Task: estimate the HSE result for cesium copper trichloride (C222₁, No. 20) (under biaxial strain of +1% in the (001) plane).
Answer: theoretical E_gap 0.74 eV
In the lab, CsCuCl3 (hexagonal, P6122) shows an optical gap of 2.2 eV (film, 298 K, direct, UV-Vis Tauc plot).

Q: What does r²SCAN give for Fe₂CoPd intermetallic (P2/m, No. 10) (remark: doubtful: it includes the strain energy of another functional's geometry)?
A: The heat of formation is 0.02 eV per atom.

Task: estimate the GFN1-xTB (tight binding) result for ordered WS₁.₅Se₀.₅ (P6̄m2, No. 187) (P6̄m2-type order, 15% pairs of dissimilar atoms) (remark: doubtful: it relaxed to a cell whose proportions differ from the given one's by over 8%).
Answer: total energy with respect to the P3m1-ordered phase -6.550 meV atom⁻¹

Task: estimate the GGA-PBEsol result for CoPtAl (F-43m).
Answer: V/N 15.8 Å^3/atom

Task: estimate the PBE0 result for In₃PAs₂ (C222, No. 21) (remark: doubtful: it includes the strain energy of another functional's geometry).
Answer: total energy with respect to the I4̄m2-ordered phase -0.562 meV atom⁻¹

Q: What does rSCAN give for CaSrAl₇Ge (calcium strontium aluminum germanide) (P4mm, No. 99) (remark: doubtful)?
A: The mean density of states in a window of roughly ±0.2 eV centred on EF is 0.301 states/eV per atom.

Task: estimate the GGA-PBEsol result for potassium iodide (Fm3̄m, No. 225) (uniaxially strained by -1.5% along [110]).
Answer: density 3.210 g/cc, mean nearest-neighbour distance 3.498 Å, distance from potassium to the closest atom in its first coordination shell 3.498 Å, first-shell K bond distance (max.) 3.509 Å and strain averaged over the two transverse directions 0.516 %
Experimentally, unstrained KI (Fm-3m) has a density of 3.13 g/cm³ (theoretical density).

Task: estimate the GGA-PBE result for Zr₅TiCr₄Ga₆ intermetallic (Amm2, No. 38).
Answer: lattice constant a 5.179 Å, unit-cell edge length b 13.40 Å and c 7.857 Å

Q: What does GGA-PBE give for FePtNi₆ intermetallic (Cmcm, No. 63) ((010)-plane biaxial strain: +1.5%, cell clamped out of plane)?
A: The mean density of states in a window of roughly ±0.4 eV centred on EF is 1.147 states/eV per atom, the spin polarisation in the vicinity of the Fermi level is -58.84 % and the highest spin moment of any atom is 2.892 μB.

Task: estimate the GGA-PBEsol result for HAlO₂ (Pnma, No. 62) (same cell size and shape as HGaO₂).
Answer: total (electronic + ionic) dielectric constant 9.7

Task: estimate the GGA-PBE result for TiSO₅ (Pnma, No. 62) ((100)-plane biaxial strain: +1.6%, cell clamped out of plane).
Answer: strain energy 3.666 meV atom⁻¹ and average in-plane stress (tensile positive) 2.996 GPa

Task: estimate the GGA-PBE result for NaCaLaBr₆ (sodium calcium lanthanum bromide) (P312, No. 149).
Answer: bulk modulus 20 GPa

Task: estimate the GGA-PBEsol result for MgCdSn₂O₄ (magnesium cadmium tin oxide) (P3m1, No. 156) (same cell size and shape as MgCdZn₂O₄).
Answer: theoretical E_gap 0.00 eV

Q: What does PET-OMat-S (machine-learned potential) give for BaNi₂GeAs (C2/m, No. 12) (C2/m-type order, 44% pairs of dissimilar atoms)?
A: The heat of formation is -0.56 eV per atom.

Task: estimate the LDA result for h-BN (P63/mmc) (-1% uniaxial strain along [11-20]).
Answer: effective mass of electrons 0.51 m_e

Task: estimate the HSE06@PBE result for a freestanding sheet of BiSbSeTe₂ (uniaxially strained in-plane by +0.8%, normal to a shortest lattice vector) (remark: doubtful: the k-points may have missed a band edge, or a crossing of bands).
Answer: theoretical E_gap 1.13 eV

Q: What does r²SCAN give for Pt₃S₄Se₂ (P3̄m1, No. 164)?
A: The theoretical E_gap is 0.16 eV.

Q: What does CHGNet 0.3.0 (machine-learned potential) give for TiSiC2 (P63mc) (at 8 GPa)?
A: The V/N is 11.0 Å^3/atom.

Task: estimate the r²SCAN result for ordered Hf₀.₅Ti₀.₅C (C2/m, No. 12).
Answer: distance from carbon to the closest atom in its first coordination shell 2.192 Å and first-shell C bond distance (max.) 2.306 Å

Q: What does r²SCAN give for AuTlTe₂ (gold thallium telluride) (I4̄m2, No. 119) (under biaxial strain of -2.25% in the (001) plane)?
A: The V/N is 29.9 Å^3/atom.

Q: What does LDA (VWN) give for HfVO₄ (hafnium vanadium oxide) (P4/mmm, No. 123)?
A: The mean density of states in a window of roughly ±0.2 eV centred on EF is 0.428 states/eV per atom, the spin polarisation in the vicinity of the Fermi level is 100 % and the highest spin moment of any atom is 1.005 μB.

Q: What does GGA-PBE give for lithium niobite (P6₃/mmc, No. 194)?
A: The minimum optical phonon frequency ω_min at the Γ point (imaginary modes negative) is 64.99 cm⁻¹, the average high-frequency dielectric constant is 8.626 and the direction-averaged n(0) is 2.937.

Task: estimate the PET-OMAD-S (machine-learned potential) result for ordered Ge₀.₅Si₂.₅N₄ (Pm, No. 6).
Answer: V/N 10.8 Å^3/atom

Q: What does GGA-PBEsol give for Nb₂ZrO₆ (niobium zirconium oxide) (Immm, No. 71) (under biaxial strain of -1.5% in the (001) plane)?
A: The theoretical E_gap is 0.00 eV.

Task: estimate the PBEsol0 result for wurtzite gallium arsenide (under biaxial strain of +2.4% in the (0001) plane).
Answer: theoretical lowest direct band-gap energy E_dir 1.366 eV
Experiment gives unstrained GaAs (cubic, F-43m) a band gap of 1.4 eV (298 K).

Task: estimate the PBE+D3(BJ) result for ZrTe2 (P-3m1) (at 3 GPa).
Answer: V/N 26.3 Å^3/atom

Task: estimate the SevenNet-0 (machine-learned potential) result for La2YAlO6 (C2/m) (remark: without LO-TO splitting).
Answer: highest Γ-point phonon frequency 659 cm⁻¹

Task: estimate the PW91 result for Ba₂MgIrO₆ (barium magnesium iridium oxide) (Fm3̄m, No. 225).
Answer: highest spin moment of any atom 1.277 μB

Q: What does r²SCAN give for Ba₂PbSnO₆ (barium lead tin oxide) (P4/mmm, No. 123) (under biaxial strain of +1% in the (001) plane)?
A: The theoretical E_gap is 0.00 eV.

Q: What does GGA-PBEsol give for PtNi₃SiGe₃ (Pm, No. 6) ((001)-plane biaxial strain: -3.6%, cell clamped out of plane)?
A: The mean density of states in a window of roughly ±0.2 eV centred on EF is 0.330 states/eV per atom, the strain energy is 47.60 meV atom⁻¹ and the average in-plane stress (tensile positive) is -16.84 GPa.

Q: What does GGA-PBEsol give for CoRuV₄ intermetallic (P4/mmm, No. 123)?
A: The heat of formation is 0.40 eV per atom.

Task: estimate the PBE+D3(BJ) result for In₈TeSSe₆ (R3m, No. 160).
Answer: theoretical E_gap 0.34 eV